RPA@PBEsol//r2SCAN+rVV10 run on F-substituted a-HfO2, 1.7 of the initial 6.7 OH per nm² exchanged for F, reaction OH(surface) + HF(g) → F(surface) + H2O(g), 1.20 nm^2 surface supercell (remark: not checked against measurements; one patch of a glass that a learned potential made) finished: ΔE_r averaged over coverage from 0 to this value = -0.60 eV
r2SCAN+rVV10 run on rearranged form of amorphous SiO2 with F, after replacing 2.8 O per nm² by 2 F each, reaction O(surface) + F2(g) → 2 F(surface) + 1/2 O2(g), 1.45 nm² cell (remark: not checked against measurements; one patch of a glass that a learned potential made) finished: ΔE_r averaged over coverage from 0 to this value = -4.25 eV
RPA@PBEsol//r2SCAN+rVV10 run on initially bare amorphous Al2O3, after adsorbing 9.9 HCl per nm², reaction HCl(g) → HCl(surface, split or whole), 1.11 nm² cell (remark: not checked against measurements; a rebuilt layer, which a real surface needn't reach; one patch of a glass that a learned potential made) finished: ΔE_r averaged over coverage from 0 to this value = -0.93 eV
rev-vdW-DF2//r2SCAN+rVV10 run on Si(100)-(2×1), with one H on each dimer atom, after replacing 5.1 H per nm² by F, reaction H(surface) + 1/2 F2(g) → F(surface) + 1/2 H2(g), 1.18 nm² cell (remark: r2SCAN+rVV10 missed its lab check on metals) finished: ΔE_r averaged over coverage from 0 to this value = -3.66 eV
HSE06//r2SCAN+rVV10 run on Si0.5Ge0.5(100)-(2×1) surface with one H on each dimer atom, after I has replaced 4.9 H per nm², reaction H(surface) + 1/2 I2(g) → I(surface) + 1/2 H2(g), 1.23 nm^2 surface supercell (remark: r2SCAN+rVV10 missed its lab check on metals; one random arrangement of the alloy) finished: ΔE_r averaged over coverage from 0 to this value = -0.74 eV
RPBE//r2SCAN+rVV10 run on TiN(100) slab, initially bare, with H surface coverage of 8.4 atoms per square nanometre, reaction H(g) → H(surface), 0.71 nm^2 surface supercell (remark: not checked against measurements; a rebuilt layer, which a real surface needn't reach) finished: ΔE_r averaged over coverage from 0 to this value = -2.17 eV
r2SCAN+rVV10 run on β-Si3N4(0001) terminated by 6.0 NH2 and 6.0 NH per nm², after substitution of 0.7 NH2 per nm² by F, reaction NH2(surface) + HF(g) → F(surface) + NH3(g), 1.50 nm^2 surface supercell (remark: not checked against measurements) finished: ΔE_r averaged over coverage from 0 to this value = -1.04 eV
RPBE//r2SCAN+rVV10 run on initially bare Cu(110), after adsorbing 16.7 Br per nm², reaction HBr(g) → Br(surface) + 1/2 H2(g), 0.72 nm² cell (remark: r2SCAN+rVV10 missed its lab check; a rebuilt layer, which a real surface needn't reach) finished: ΔE_r averaged over coverage from 0 to this value = -0.39 eV
RPBE//r2SCAN+rVV10 run on Cl-adsorbed cubic TaN(100) (θ = 10.4 Cl/nm², initially adsorbate-free surface), reaction HCl(g) → Cl(surface) + 1/2 H2(g), 0.77 nm^2 surface supercell (remark: not checked against measurements; a rebuilt layer, which a real surface needn't reach; r2SCAN+rVV10's magnetism here may be an artefact; the slab may be too thin; the starting surface has a lower form) finished: ΔE_r averaged over coverage from 0 to this value = -0.99 eV
HSE06//r2SCAN+rVV10 run on fluorine-terminated wurtzite ZnO(0001) with 5.6 F/nm² in bridging sites, after HF adsorption at 5.5 molecules/nm², reaction HF(g) → HF(surface, split or whole), 1.08 nm^2 surface supercell (remark: not checked against measurements; a rebuilt layer, which a real surface needn't reach; the polar slab has an unscreened field) finished: ΔE_r averaged over coverage from 0 to this value = -1.36 eV, ΔE_r averaged over the coverage interval starting at 3.7 nm⁻² and ending at this coverage = -1.46 eV
rev-vdW-DF2//r2SCAN+rVV10 run on initially bare InP(110), after adsorbing 4.1 HCl per nm², reaction HCl(g) → HCl(surface, split or whole), 1.47 nm² cell (remark: r2SCAN+rVV10 missed its lab check on metals) finished: ΔE_r averaged over coverage from 0 to this value = -1.51 eV, ΔE_r averaged over the coverage interval starting at 2.0 nm⁻² and ending at this coverage = -1.56 eV
RPBE//r2SCAN+rVV10 run on O-covered Al(111) at a coverage of 14.5 O atoms/nm², starting from the clean surface, reaction O(g) → O(surface), 0.83 nm^2 surface supercell (remark: r2SCAN+rVV10 missed its lab check) finished: ΔE_r averaged over coverage from 0 to this value = -7.15 eV
RPBE//r2SCAN+rVV10 run on hydroxylated monoclinic ZrO2(-111) with a bridging OH coverage of 4.5 per nm², in which 4.5 OH per nm² have been replaced by Cl, reaction OH(surface) + 1/2 Cl2(g) → Cl(surface) + 1/2 O2(g) + 1/2 H2(g), 1.33 nm^2 surface supercell (remark: not checked against measurements) finished: ΔE_r averaged over coverage from 0 to this value = 1.20 eV
HSE06//r2SCAN+rVV10 run on GaAs(110) slab, initially bare, with Cl surface coverage of 17.7 atoms per square nanometre, reaction 1/2 Cl2(g) → Cl(surface), 1.35 nm^2 surface supercell (remark: r2SCAN+rVV10 missed its lab check on metals; a rebuilt layer, which a real surface needn't reach) finished: ΔE_r averaged over coverage from 0 to this value = -1.27 eV, ΔE_r averaged over the coverage interval starting at 13.3 nm⁻² and ending at this coverage = -0.95 eV
r2SCAN+rVV10 run on restructured clean β-Ga2O3(010) after a surface hydrogen uptake of 20.4 atoms nm⁻², reaction H(g) → H(surface), 1.37 nm^2 surface supercell (remark: not checked against measurements; a rebuilt layer, which a real surface needn't reach) finished: ΔE_r averaged over coverage from 0 to this value = -2.58 eV
HSE06//r2SCAN+rVV10 run on restructured amorphous InGaZnO4 bearing OH groups, of which 5.2 per nm² have been replaced with bromine, reaction OH(surface) + 1/2 Br2(g) → Br(surface) + 1/2 O2(g) + 1/2 H2(g), 1.16 nm^2 surface supercell (remark: not checked against measurements; a rebuilt layer, which a real surface needn't reach; one patch of a glass that a learned potential made) finished: ΔE_r averaged over coverage from 0 to this value = 1.44 eV
HSE06//r2SCAN+rVV10 run on anatase TiO2(101) after O-to-F exchange of 2.6 O atoms/nm² (2 F per O removed), starting from the clean surface, reaction O(surface) + F2(g) → 2 F(surface) + 1/2 O2(g), 1.16 nm^2 surface supercell (remark: not checked against measurements) finished: ΔE_r averaged over coverage from 0 to this value = -4.52 eV
RPBE//r2SCAN+rVV10 run on N-covered Mo(110) at a coverage of 10.7 N atoms/nm², starting from the clean surface, reaction N(g) → N(surface), 0.84 nm^2 surface supercell (remark: r2SCAN+rVV10 missed its lab check; a rebuilt layer, which a real surface needn't reach) finished: ΔE_r averaged over coverage from 0 to this value = -6.08 eV
r2SCAN+rVV10 run on Cl-covered Ir(111) at a coverage of 15.7 Cl atoms/nm², starting from the clean surface, reaction HCl(g) → Cl(surface) + 1/2 H2(g), 0.76 nm^2 surface supercell (remark: this method missed its lab check; a rebuilt layer, which a real surface needn't reach) finished: ΔE_r averaged over coverage from 0 to this value = -0.29 eV
rev-vdW-DF2//r2SCAN+rVV10 run on RuAl(110) slab, initially bare, with S surface coverage of 1.0 atoms per square nanometre, reaction H2S(g) → S(surface) + H2(g), 1.00 nm^2 surface supercell (remark: r2SCAN+rVV10 missed its lab check; r2SCAN+rVV10's magnetism here may be an artefact) finished: ΔE_r averaged over coverage from 0 to this value = -2.13 eV
HSE06//r2SCAN+rVV10 run on fluorinated bixbyite In2O3(111), 3.4 bridging F nm⁻², after 1.7 O nm⁻² were each replaced by 2 F, reaction O(surface) + F2(g) → 2 F(surface) + 1/2 O2(g), 1.78 nm^2 surface supercell (remark: not checked against measurements) finished: ΔE_r averaged over coverage from 0 to this value = -4.42 eV
rev-vdW-DF2//r2SCAN+rVV10 run on NiSi(010) (Pnma, b < a and b < c) with 21.3 H atoms per nm² adsorbed on the clean surface, reaction H(g) → H(surface), 1.13 nm^2 surface supercell (remark: not checked against measurements; a rebuilt layer, which a real surface needn't reach; the starting surface has a lower form) finished: ΔE_r averaged over coverage from 0 to this value = -2.59 eV
rev-vdW-DF2//r2SCAN+rVV10 run on Cl-covered W(110) at a coverage of 4.7 Cl atoms/nm², starting from the clean surface, reaction HCl(g) → Cl(surface) + 1/2 H2(g), 0.85 nm^2 surface supercell (remark: r2SCAN+rVV10 missed its lab check) finished: ΔE_r averaged over coverage from 0 to this value = -1.96 eV
RPBE//r2SCAN+rVV10 run on initially bare MgO(100), after adsorbing 11.4 HF per nm², reaction HF(g) → HF(surface, split or whole), 1.41 nm² cell (remark: not checked against measurements; a rebuilt layer, which a real surface needn't reach) finished: ΔE_r averaged over coverage from 0 to this value = -1.34 eV, ΔE_r averaged over the coverage interval starting at 8.5 nm⁻² and ending at this coverage = -1.22 eV